Calculated properties

DD-r2SCAN gives the Te_{O} defect in zincite (zinc oxide) (M_tot = 0 μ_B at q = +2, M_tot = 1 μ_B at q = +1) (remark: a lower electronic state was found; one vibration describes it poorly; such barriers missed their lab check, and real ones can be far lower) a Marcus activation energy for electron capture by the defect in charge state +2 of 0.04 eV, a classical h⁺ capture barrier (CCD curve crossing, q_initial = +1) of 0.12 eV and a Marcus barrier height for hole trapping at the defect with charge +1 of 0.06 eV.

HSE06 on r2SCAN geometries gives an O atom (bonded to 3 In and 1 Zn; 3.05 Å from the defect) at an O vacancy holding one H (charge +1; as H on metal; the missing O was bonded to 3 In; nearest metals In at 1.9 Å, In at 2.3 Å, In at 2.6 Å, Zn at 3.3 Å and Zn at 3.3 Å) in a-InZnO (In:Zn = 1:1) (remark: such values missed their lab check; a learned potential made the glass; includes a lasting rearrangement of the glass) a NQCC C_Q for ¹⁷O of -2.60 MHz.

r2SCAN + Landauer transport gives the [1-100]-tilt symmetric grain boundary on (11-28) in hcp-Zr (remark: this method missed its lab check; may include another fault beside the boundary; may depend on the cell's size) a specific resistance of 3.01 fΩ m², a 1 − T̄ (T̄ = mean electron transmission probability) of 63.9 % and an area-normalized Landauer conductance of 0.2121 ×10¹⁵ S/m².

LC-ωPBE-D3(BJ)/SMD//B3LYP-D4 with no outer waters predicts that the aqueous equilibrium [Ti(H2O)6]³⁺ + HPO4²⁻ ⇌ [Ti(H2PO4)(OH)(H2O)4]⁺ + H2O (ligand, in any protonation state: phosphate) (remark: the same calculation in ωB97M-V/SMD missed its lab check; the method's mean absolute error on like measurements is 10.4 log units) has a log stability constant (log₁₀ K) at 25 °C of 25.1.

HSE06 on r2SCAN geometries gives an In atom (neighbours O at 2.14, 2.16, 2.25 and 2.27 Å; nearest metal Ga at 3.06 Å; 2.02 Å from the defect) with the most spin in its sphere at an O vacancy with one H 3.7 Å away (charge 0; as H on metal; the missing O was bonded to 2 In and 1 Ga; the metals nearest to the vacant site are In at 2.0 Å, Zn at 2.2 Å, Zn at 2.6 Å, Zn at 2.7 Å and Ga at 2.9 Å) in amorphous InGaZnO4 quenched at 270 K/ps (remark: not checked against measurements; a learned potential made the glass; it may ionize in a larger cell; this method's Ga and In couplings were 30 to 70% too small in two measured radicals; the isotropic part lacks core polarization) a ¹¹⁵In isotropic hyperfine coupling constant of 6331 MHz, a ¹¹⁵In HFCC (smallest-magnitude principal component) of 6258 MHz, an intermediate-magnitude principal value of the ¹¹⁵In hyperfine tensor of 6261 MHz and a principal ¹¹⁵In hyperfine coupling constant of greatest magnitude of 6473 MHz.

optB86b-vdW on r2SCAN geometries gives calcium diffusion by exchange with a vacancy in hexagonal Ti (titanium) (P63/mmc, No. 194) (on the Ti sublattice, in a pair with one Ti vacancy) (remark: not checked against measurements; a structure wasn't relaxed in its final electronic state) a migration barrier in all three dimensions of 0.88 eV, a highest saddle-point energy for solute jumps, relative to the most stable solute–vacancy pair of 0.88 eV and a solute–vacancy binding enthalpy at 0 K (positive when the pair is bound) of 0.65 eV.

harmonic transition-state theory on optB88-vdW//rev-vdW-DF2 predicts that the reaction WOCl4* → WCl4* + O* on Si-terminated tetragonal WSi2(112) precovered with 7.2 H per nm² (1.24 nm² cell) (remark: the same calculation in rev-vdW-DF2 missed its lab check on clean surfaces' barriers; the layer rearranges into a higher form than its reference, and a lower one may exist; any barrier to entering the layer is left out; DFT didn't follow the whole path; may be too fast, as any rise to the separated fragments isn't counted) has a log10 γ (reaction probability per gas-phase collision with the surface, no blocking by the layer, 300 °C) of -2.8.

optB86b-vdW on r2SCAN geometries gives antimony diffusion by exchange with a vacancy in tetragonal Al3Ru2 (I4/mmm, No. 139) (substitutional on the Al site, paired with an Al vacancy, chemical potentials limited by the elemental phases or spontaneous vacancy formation, competing compounds neglected) (remark: the same calculation in r2SCAN missed its lab check; an upper bound; diffusion in real samples may be far faster) an activation energy for diffusion including vacancy formation in the ruthenium-rich limit of 2.76 eV and an activation energy for diffusion including vacancy formation in the aluminum-rich limit of 3.88 eV.

r2SCAN+rVV10 predicts that the band of the Ir-H stretch of IrH bonded to 9 Ir (one mode per cell) at the reacting site before the step C5H5* + H* → CpH (earlier: CpH dissociates at a bond to H) on pristine Ir(111) (1.0 nm² supercell) (remark: such values missed their lab check in r2SCAN+rVV10) has a wave number (harmonic) of 2180 cm^-1, an anharmonic wavenumber estimated from a Morse potential of 2094 cm^-1 and a harmonic frequency with H replaced by D of 1546 cm^-1.

r²SCAN gives osmium diffusion by exchange with a vacancy in cubic Mo3Si (trimolybdenum silicide) (Pm-3n, No. 223) (on the Mo sublattice, in a pair with one Mo vacancy) (remark: not checked against measurements) a solute–vacancy binding enthalpy at 0 K (positive when the pair is bound) of 0.46 eV.

RPBE//rev-vdW-DF2 predicts that CHCCHCC on Al/Ir-terminated IrAl(110) at an initial Al adatom coverage of 15.6 × 10¹⁴ cm⁻² (1.02 nm² surface supercell) (remark: the same calculation in rev-vdW-DF2 missed its lab check on clean surfaces; the surface itself rearranges) has a formation energy w.r.t. CH4(g) + H2(g) of 8.93 eV and a ΔE_ads relative to the clean surface (positive = weaker adsorption) of 0.39 eV.

r2SCAN+rVV10 gives the band of the O-H stretch of hydrogen-bonded OH bonded to Si (the higher in wavenumber of 2 such; one mode per cell) at the reacting site before the step Sn-O-H* + HfCl4 → Sn-O-HfCl3* + HCl (earlier: SnCl4 binds at O-H and loses Cl as HCl, then H2O replaces the grafted group's Cl with OH, releasing HCl (three times)) on α-cristobalite SiO2(101) with 4.9 single silanols per nm² (1.6 nm² cell) an avg. bond length (stretching bonds) of 0.979 Å, a Cartesian force constant of the bonded pair projected onto the bond axis of 41.1 eV/Å² and a d(H···O) of 1.76 Å.